Computed values

transition-state theory on optB88-vdW//r2SCAN+rVV10 (no better than guessing on published processes) predicts that the initial uptake of HfCl4 after the inhibitor benzenethiol (100 Pa; a full layer wherever it stays) on bare W(110) versus amorphous Si3N4 with 4.3 NH2 and 4.3 NH per nm² (precursor at 10 Pa) (remark: r2SCAN+rVV10 missed its lab check on sticking probabilities; first steps on ideal surfaces, not a film's selectivity; one patch of a glass that a learned potential made; the limits are for a further step that takes 1 s or no time; the slab has a lower form; this approach missed its lab check on selectivity; uptake on Si3N4 may be too high; uptake on W(110) may be too high) has a lower bound on log10(r_uptake on W(110) / r_uptake on Si3N4) at 150 °C of -6.9, a lower bound on log10(r_uptake on W(110) / r_uptake on Si3N4) at 250 °C of -9.0, a lower bound on log10(r_uptake on W(110) / r_uptake on Si3N4) at 350 °C of 4.8, a maximum log10 ratio of uptake rates, W(110) over Si3N4, at 150 °C (upper bound) of 0.0, a maximum log10 ratio of uptake rates, W(110) over Si3N4, at 250 °C (upper bound) of 0.0 and a maximum log10 ratio of uptake rates, W(110) over Si3N4, at 350 °C (upper bound) of 15.2.